Computed values

formula	system	method	remark	defect energy offset between the two domains, magnitude [eV]
vacancy on the O sublattice at the 180° ferroelectric domain wall on (100) in polar orthorhombic (Pca2₁) HfO2	tetragonal mode preserved across the wall, polar layers in registry, charge state 0, defect at (0.25, 0.75, 0.25) in the nonpolar parent cell, 3-fold coordinated O site, one defect per 51 Å² of wall	HSE06 on r2SCAN+rVV10 geometries	not checked against measurements	0.001
vacancy on the O sublattice at the 180° ferroelectric domain wall on (100) in polar orthorhombic (Pca2₁) ZrO2	tetragonal mode preserved across the wall, polar layers in registry, charge state 0, defect at (0.25, 0.75, 0.25) in the nonpolar parent cell, 3-fold coordinated O site, one defect per 51 Å² of wall	LDA on r2SCAN+rVV10 geometries	not checked against measurements	0.001
Y-for-Hf substitution at the (010)-plane 180° ferroelectric domain wall in o-phase (Pca2_1) Hf0.5Zr0.5O2	with the tetragonal pattern kept and the polar layers in register, cations ordered in planes that alternate along c, at -2% biaxial strain across the polar axis, charge -1, defect at (0, 0, 0) of the non-polar parent's cell, one defect per 53 Å² of wall	LDA on r2SCAN+rVV10 geometries	not checked against measurements; the periodic cell distorts the wall's potential step; uncorrected for its images' field, which can attract the wall	0.035
aluminum replacing zirconium paired with a vacancy of oxygen at the 180-degree domain wall on (100) in polar orthorhombic (Pca21) ZrO2	with the tetragonal pattern reversed and the polar layers in register, charge +1, defect at (0, 0, 0) and (-0.25, -0.25, 0.25) of the non-polar parent's cell, 3-fold O site, one defect per 51 Å² of wall	r2SCAN+rVV10	not checked against measurements; uncorrected for its images' field, which can attract the wall	0.010
Y in place of Hf paired with a vacancy of O at the 180° domain wall on (010) in polar orthorhombic (Pca21) HfO2	with the tetragonal pattern kept and the polar layers in register, charge +1, defect at (0, 0, 0) and (-0.25, -0.25, 0.25) of the non-polar parent's cell, 3-fold O site, one defect per 53 Å² of wall	HSE06 on r2SCAN+rVV10 geometries	not checked against measurements; uncorrected for its images' field, which can attract the wall	0.072
As on the N site at the 180° domain boundary on the (21-30) plane in wurtzite AlN	IDB* wall with one kink per 2.5 unit cells, moving by kink propagation, q = 0, wall area per defect 82 Å²	r2SCAN+rVV10	not checked against measurements	0.000
lanthanum replacing zirconium paired with a vacancy of oxygen at the 180-degree domain wall on (010) in polar orthorhombic (Pca21) ZrO2	tetragonal mode flipped at the wall with zero polar-layer shift (local Pbca stacking), total defect charge +1, sites (0, 0, 0) and (-0.25, -0.25, 0.25) of the nonpolar prototype cell, 3-fold O site, areal pair density 1/(54 Å²)	HSE06 on r2SCAN+rVV10 geometries	not checked against measurements; uncorrected for its images' field, which can attract the wall; the defect changes its form as the wall passes	0.002
Gd-for-Zr substitution at the (010)-plane 180° ferroelectric domain wall in o-phase (Pca2_1) ZrO2	wall without tetragonal-mode reversal or polar-layer shift, one q = -1 defect per 54 Å² of wall, located at (0, 0, 0) in the non-polar parent cell	PBEsol on r2SCAN+rVV10 geometries	not checked against measurements; uncorrected for its images' field, which can attract the wall	0.000
S on the N site at the 180° domain boundary on the (10-10) plane in wurtzite AlN	zigzag inversion domain boundary (IDB*), charge state q = +1, one defect per 93 Å² of wall	HSE06 on r2SCAN+rVV10 geometries	not checked against measurements; uncorrected for its images' field, which can attract the wall	0.000
F in place of O at the 180° domain wall on (100) in polar orthorhombic (Pca21) HfO2	with the tetragonal pattern reversed and the polar layers in register, charge +1, defect at (0.25, 0.75, 0.25) of the non-polar parent's cell, 3-fold O site, one defect per 51 Å² of wall	r2SCAN+rVV10	not checked against measurements; uncorrected for its images' field, which can attract the wall	0.000
N-for-O substitution at the (010)-plane 180° ferroelectric domain wall in o-phase (Pca2_1) HfO2	with the tetragonal pattern kept and the polar layers in register, at -1% biaxial strain across the polar axis, charge -1, defect at (0.25, 0.75, 0.25) of the non-polar parent's cell, 3-fold O site, one defect per 53 Å² of wall	r2SCAN+rVV10	not checked against measurements; uncorrected for its images' field, which can attract the wall	0.001
aluminum replacing hafnium paired with a vacancy of oxygen at the 180-degree domain wall on (100) in polar orthorhombic (Pca21) Hf0.5Zr0.5O2	wall retaining the tetragonal pattern and polar-layer alignment, layer-by-layer cation order along [001], q = +1, defect at reduced coordinates (0, 0, 0) and (0.25, -0.25, -0.25) of the nonpolar parent structure, 3-fold oxygen site, 51 Å² of wall per defect	HSE06 on r2SCAN+rVV10 geometries	not checked against measurements; uncorrected for its images' field, which can attract the wall	0.547
N-for-O substitution at the (100)-plane 180° ferroelectric domain wall in o-phase (Pca2_1) ZrO2	with the tetragonal pattern reversed and the polar layers in register, charge -1, defect at (0.25, 0.75, 0.25) of the non-polar parent's cell, 3-fold O site, one defect per 51 Å² of wall	LDA on r2SCAN+rVV10 geometries	not checked against measurements; uncorrected for its images' field, which can attract the wall	0.001
lanthanum replacing hafnium paired with a vacancy of oxygen at the 180-degree domain wall on (010) in polar orthorhombic (Pca21) HfO2	same sign of tetragonal distortion in both domains, no polar-layer offset, defect of charge +1 at fractional coordinates (0, 0, 0) and (-0.25, -0.25, -0.25) of the paraelectric parent, 3-coordinated oxygen site, wall area 53 Å² per defect	PBEsol on r2SCAN+rVV10 geometries	not checked against measurements; the defect's form is only metastable; uncorrected for its images' field, which can attract the wall; the defect changes its form as the wall passes	0.273
Ba on the Al site at the 180° domain boundary on the (10-10) plane in wurtzite AlN	zigzag inversion domain boundary (IDB*), charge state q = -1, one defect per 93 Å² of wall	HSE06 on r2SCAN+rVV10 geometries	not checked against measurements; uncorrected for its images' field, which can attract the wall	0.000
Hf-for-Zr substitution at the (100)-plane 180° ferroelectric domain wall in o-phase (Pca2_1) ZrO2	wall without tetragonal-mode reversal or polar-layer shift, one q = 0 defect per 51 Å² of wall, located at (0, 0, 0) in the non-polar parent cell	HSE06 on r2SCAN+rVV10 geometries	not checked against measurements	0.000
O–H⁺ bonded proton at the (010)-plane 180° domain wall in Pca2₁ orthorhombic HfO2	Pbca-like wall, tetragonal distortion reversed, polar layers in registry, charge state +1, defect at (0.25, 0.25, 0.25) in the nonpolar parent cell, 4-fold coordinated O site, one defect per 53 Å² of wall area	r2SCAN on r2SCAN+rVV10 geometries	not checked against measurements; the proton changes its anion as the wall passes; uncorrected for its images' field, which can attract the wall; the defect changes its form as the wall passes	0.001
Si-for-Zr substitution at the (100)-plane 180° ferroelectric domain wall in o-phase (Pca2_1) ZrO2	with the tetragonal pattern reversed and the polar layers in register, charge 0, defect at (0, 0, 0) of the non-polar parent's cell, one defect per 51 Å² of wall	HSE06 on r2SCAN+rVV10 geometries	not checked against measurements; the defect partly reverses its neighbours; the two domains differ here, though by symmetry they shouldn't	0.030
pair of Mg and Hf atoms, each substituting for Ga, at the 180° domain wall on the (10-10) plane of wurtzite GaN	{10-10} inversion domain boundary, IDB* structure, charge state q = 0, defect at (0.333, 0.667, 0) and (-0.333, 0.333, -0.5) in fractions of the nonpolar parent cell, defect coverage one per 99 Å²	HSE06 on r2SCAN+rVV10 geometries	not checked against measurements	0.023
an interstitial O at the 180° domain wall on (010) in polar orthorhombic (Pca21) Hf0.5Zr0.5O2	with the tetragonal pattern reversed and the polar layers in register, which is locally Pbca, cations ordered in planes that alternate along c, charge -2, defect at (0.5, 0, 1) of the non-polar parent's cell, one defect per 53 Å² of wall	r2SCAN on r2SCAN+rVV10 geometries	not checked against measurements; the defect partly reverses its neighbours; the defect changes its form as the wall passes; uncorrected for its images' field, which can attract the wall	0.000
La_Hf–V_O complex at the head-to-tail 90° (011) domain wall in orthorhombic Pca21 Hf0.5Zr0.5O2	a twin that exchanges b and c, by the operation (a,c,b), cations ordered in planes that alternate along a, charge +1, defect at (0, 0, 0) and (0.25, -0.25, -0.25) of the non-polar parent's cell, 3-fold O site, one defect per 75 Å² of wall	HSE06 on r2SCAN+rVV10 geometries	not checked against measurements; the periodic cell distorts the wall's potential step; uncorrected for its images' field, which can attract the wall	0.002
gadolinium replacing hafnium paired with a vacancy of oxygen at the 180-degree domain wall on (010) in polar orthorhombic (Pca21) Hf0.5Zr0.5O2	with the tetragonal pattern reversed and the polar layers in register, which is locally Pbca, cations ordered in planes that alternate along c, charge +1, defect at (0, 0, 0) and (0.25, -0.25, -0.25) of the non-polar parent's cell, 3-fold O site, one defect per 53 Å² of wall	LDA on r2SCAN+rVV10 geometries	not checked against measurements; the defect partly reverses its neighbours; the defect changes its form as the wall passes; the defect's form is only metastable; uncorrected for its images' field, which can attract the wall	0.273
yttrium replacing zirconium paired with a vacancy of oxygen at the 180-degree domain wall on (100) in polar orthorhombic (Pca21) ZrO2	with the tetragonal pattern reversed and the polar layers in register, charge +1, defect at (0, 0, 0) and (0.25, -0.25, -0.25) of the non-polar parent's cell, 3-fold O site, one defect per 51 Å² of wall	r2SCAN on r2SCAN+rVV10 geometries	not checked against measurements; uncorrected for its images' field, which can attract the wall	0.091
Sr in place of Hf at the 180° domain wall on (010) in polar orthorhombic (Pca21) Hf0.5Zr0.5O2	with the tetragonal pattern kept and the polar layers in register, cations ordered in planes that alternate along c, charge -2, defect at (0, 0, 0) of the non-polar parent's cell, one defect per 53 Å² of wall	PBEsol on r2SCAN+rVV10 geometries	not checked against measurements; uncorrected for its images' field, which can attract the wall	0.000